First-principles data

Crystal, Symmetry, Case, Theory, Result, lab value
TaTl₂AgO₄, Cm, at the lattice parameters of KTl₂TaO₄, TPSSh, calculated min. direct gap 3.573 eV, -
ordered PbZnSe₁.₅Te₀.₅, Cm, -, PBEsol, calculated min. direct gap 0.932 eV, -
Zn₃Mg₃S₂Se₄, Cm, "+2% [010] uniaxial strain, lateral dimensions fixed", HSE06, calculated min. direct gap 2.966 eV; ΔE vs. the undeformed cell 2.647 meV/atom; longitudinal stress in uniaxial tension (+) or compression (−) 1.775 GPa, -
ordered Cd₀.₂Zn₀.₈Se₀.₄Te₀.₆, R3m, uniaxial strain ∥ [1-100]: +1%, PBEsol, calculated min. direct gap 0.157 eV, -
YVO4, I41/amd, at 1.5 GPa, DD-r2SCANH, calculated min. direct gap 5.342 eV, YVO4 (I41/amd) at ambient pressure: band gap = 3.7 eV (host lattice of activated phosphor)
SrO₂, Cmcm, uniaxial strain ∥ [001]: +1.5%, HSE06, calculated min. direct gap 4.806 eV, -
CaZnO2, R-3m, on the lattice of SrZnO2, r2SCAN, calculated min. direct gap 3.049 eV, -
ordered MgSn₀.₅Ge₀.₅N₂, I-4, -, B3LYP, calculated min. direct gap 3.277 eV; Hill shear modulus 79.89 GPa; Young's modulus (Voigt–Reuss–Hill average) 201.6 GPa; stiffness matrix element C11 207.2 GPa; stiffness matrix element C12 98.39 GPa; stiffness matrix element C13 116.6 GPa, -
PbHfO₄, I-4m2, at the lattice parameters of HfSnO₄, LMBJ, calculated min. direct gap 3.869 eV, -
GaCdSbS, R3m, -2.4% biaxial strain parallel to (11-20), HSE03, calculated min. direct gap 0.703 eV, -
In2TeSe, P-6m2, -, HSE06+D3, calculated min. direct gap 0.717 eV, -
Bi₂O₂Te, I4/mmm, -, HSE06, calculated min. direct gap 1.674 eV, -
gamma-Si₃N₄, Fd-3m, uniaxial strain ∥ [111]: +4.5%, HSE06, calculated min. direct gap 4.325 eV, "unstrained Si3N4 (c (cubic), Fd-3m): band gap = 4.8 eV"
AgNaSe, F-43m, -, TASK, calculated min. direct gap 1.314 eV, -
Ca2CdIBr5, Cm, +1.2% uniaxial strain along [010], HSE06+D3(BJ), calculated min. direct gap 3.996 eV; ΔE vs. the undeformed cell 0.525 meV/atom; longitudinal stress in uniaxial tension (+) or compression (−) 0.438 GPa, -
BiRuNb, F-43m, -, AK13, calculated min. direct gap 1.579 eV, -
SrBaSi, Pnma, -, HSE06, calculated min. direct gap 0.384 eV, -
PbBa₄O₅, I4, -, PBEsol, calculated min. direct gap 2.607 eV, -
ordered Mg₀.₅Cd₀.₅S, R3m, "+1% [0001] uniaxial strain, lateral dimensions fixed", GW (G0W0@HSE06), calculated min. direct gap 3.498 eV, -
Lu2Se3, P21/m, -, HSE06, calculated min. direct gap 1.706 eV; total-energy difference E − E_R-3c 61.33 meV/atom, -
TiCs₂Br₅I, I4mm, -0.5% biaxial strain parallel to (110), r2SCANh+SOC, calculated min. direct gap 1.892 eV; ΔE vs. the undeformed cell 0.099 meV/atom; mean in-plane normal stress in the tension-positive convention -0.088 GPa, -
BaZrAs2O8, P-3m1, -, PBEsol0, calculated min. direct gap 6.464 eV; Hill shear modulus 37.47 GPa; Young's modulus (Voigt–Reuss–Hill average) 94.49 GPa; stiffness matrix element C11 152.0 GPa; stiffness matrix element C12 76.92 GPa; stiffness matrix element C13 26.17 GPa, -
LaAgCdSb2, P3m1, -, HSE06, calculated min. direct gap 1.006 eV, -
CdB₂PbO₆, R-3, -, M06-SX, calculated min. direct gap 3.934 eV, -